Computed values

r²SCAN gives HfTiCu2Sn4(001) [P4mm, No. 99] (outermost layer Ti, subsurface Sn) a work function of 3.85 eV.